DFT results

DFT (r2SCAN) run on V3TaC (Pnma), (100) slab finished: surface energy = 3.0 J/m²
r2SCAN+rVV10 run on Ag2HgSiSeS3 (Cm), (001) surface (remark: may be polar) finished: surface energy = 1.1 J/m²
DFT-PBEsol run on ReNb (Cmmm), (131) slab finished: surface energy = 3.1 J/m²
DFT-PBEsol run on Al3Zr5N (P6_3/mcm), (21-30) slab finished: surface energy = 2.0 J/m²
r2SCAN+rVV10 run on K2As (R-3m), (01-12) slab finished: surface energy = 0.4 J/m²
DFT (r2SCAN) run on BiSn16Cd8Be8P31 (P1), (1-10) slab finished: surface energy = 0.8 J/m²
DFT (r2SCAN) run on Cd3ZnS4 (P-43m), (310) surface (remark: perhaps lowered by a distortion) finished: surface energy = 0.7 J/m²
DFT (r2SCAN) run on L21 AlMnCo2, (331) slab finished: surface energy = 2.5 J/m²
r2SCAN+U+rVV10 run on ScMoO2 (C2/c), (111) surface finished: surface energy = 1.1 J/m²
DFT (r2SCAN) run on Mg6Cu16Si7-type Ni16Ta6Ge7, (110) slab, spin polarization neglected finished: surface energy = 2.1 J/m²
DFT (r2SCAN) run on Ir3La2Ge5 (Ibam), (130) slab finished: surface energy = 1.2 J/m²
r2SCAN+rVV10 run on Rh9Te16 (P2/m), (100) slab finished: surface energy = 0.7 J/m²